DFT results

Crystal, Space group, Case, Method, Remark, Result
gas-phase dissociative ionization e⁻ + Hf(OiPr)4 → Hf(OiPr)3⁺ + OiPr + 2 e⁻, -, -, r²SCAN-D4//ωB97X-D3(BJ), not checked against measurements, minimum energy thermochemically required for the reaction at 0 K 10.66 eV
Si-H bond cleavage in Si(SiH₃)(SnH₃)(OH)-H (SiGeSn cluster model) by aqueous HF, -, "3 further explicit waters, etchant at 1 mol/L, associative path", ωB97M-V/C-PCM//B3LYP-D4, this method missed its lab check; the change with temperature is unreliable, "log10 k (Eyring, per bond, k in s⁻¹, 80 °C, 1 M etchant) 0.4"
amorphous indium-gallium oxide (1:1 In:Ga), -, "O atom (bonded to 2 In and 1 Ga; 3.37 Å from the defect) at interstitial H (charge +1; as a hydroxyl; nearest metals Ga at 2.3 Å, Ga at 2.3 Å, Ga at 2.5 Å, Ga at 2.9 Å and In at 3.2 Å)", HSE06 on r²SCAN geometries, "such values missed their lab check; a learned potential made the glass; the sign means little, as η is near 1", nuclear quadrupole coupling constant C_Q of ¹⁷O 5.22 MHz
non-crystalline SiO₂ with 4.1 surface OH groups per square nanometer, -, "MoCl5 adsorbed on a full inhibitor layer of benzotriazole (bound by benzotriazole + OH* → C6H4N3* + H2O; 2.1 per nm²), less one molecule per cell,, 1.45 nm² cell", transition-state theory on r²SCAN+rVV10, not checked against measurements; one patch of a glass that a learned potential made; the reference layer relaxed to a lower form; the slab has a lower form; with estimated vibrations, "kB T² d ln k_des/dT for molecular desorption at 400 °C 1.00 eV; log10 A (s⁻¹), molecular desorption, 400 °C 17.9; common logarithm of k_des in s⁻¹ for the molecularly adsorbed species leaving intact at 250 °C 8.3; common logarithm of k_des in s⁻¹ for the molecularly adsorbed species leaving intact at 400 °C 10.5; common logarithm of k_des in s⁻¹ for the molecularly adsorbed species leaving intact at 550 °C 11.8"
solid C8H24N4O4Si (SMILES CN(C)O[Si](ON(C)C)(ON(C)C)ON(C)C), -, "molecular crystal, space group P21/c, 4 formula units per primitive cell", r²SCAN+rVV10//rev-vdW-DF2, the same calculation in rev-vdW-DF2 missed its lab check on differences between like compounds, magnitude of the static lattice energy (vibrations neglected) 117.8 kJ mol⁻¹; approximate solid-to-gas enthalpy change at 298 K (static energy change − 2RT) 112.8 kJ mol⁻¹
wurtzite GaN with Mg on 8.33% of the cation sites and Ta on 4.17% of the cation sites, -, "stress-free, one quasi-random Ga42Mg4Ta2N48 cell", GGA-PBEsol, not checked against measurements, static dielectric tensor component ε11 = ε22 at constant strain (3 ∥ c) 10.42; clamped static relative permittivity along the c axis 11.65
self-trapped-hole peroxide state (q = +2) in low-density amorphous InGaZnO₄ (ρ = 4.75 g/cm³), -, "on atoms within a few Å of an O site at the top of the valence band, originally bonded to Zn at 1.87 Å, In at 2.08 Å, In at 2.10 Å, Fermi level at the conduction band minimum, against the perfect film", HISS, "a learned potential made the glass; not checked against measurements, and a related check on crystals missed; one site in one model", "defect formation energy, q = +2 4.50 eV"
gaseous ZrCl3(NMe2), -, name: trichloro(dimethylamido)zirconium, binary-encounter-Bethe (BEB) theory on Hartree-Fock orbitals with an ωB97M-V threshold, not checked against measurements; Hartree-Fock's electronic state may differ from DFT's, maximum total electron ionization cross section σ_max 19.9 Å²; electron energy at the peak of the ionisation cross section 74 eV
WO₃, "P2₁/c, monoclinic", interstitial F, DD-RSH-CAM, the guest may have taken a host atom's site, "nearest-neighbour F–W distance, charge state +3 2.05 Å"
(111) surface of iridium with 25% of its fcc hollows occupied by oxygen in a 2×2 superstructure, -, "C atom (bonded to O and Ir of the surface) of reacted CF (split into CO (with O from the slab, on Ir) and F (on Ir)), coverage 0.98 per nm²", PBEsol ΔSCF on r²SCAN+rVV10 geometries, not checked against measurements; other products may be lower, "C 1s CLS relative to C coordinated to 4 H in an isolated CH₄ molecule, with the pre-adsorption surface work function added 0.93 eV"
polar orthorhombic Hf₀.₅Zr₀.₅O₂(001) thin film (space group Pca2_1) with silicon-terminated CoSi₂(001) top and bottom electrodes shorted together, -, "12 cation planes thick, ordered alloy, fluorite-type CoSi2 strained to fit the film, abrupt single-domain model, polarization counted from cubic fluorite, at the interface that the polarization points toward", r²SCAN+rVV10, not checked against measurements; the electrode is strained by up to 5.1%, N_contacts/A for Zr(film)–Si(electrode) 15.1 per nm²; minimum distance between Zr in the film and Si in the electrode 2.82 Å; mean interfacial bond length between film Zr and electrode Si 2.93 Å
AlN, "P6₃mc, hexagonal", "I2 stacking fault on (0001), in a short supercell", PBEsol on r²SCAN geometries, the same calculation in r2SCAN missed its lab check on alloys, fault energy per unit area 185 mJ/m²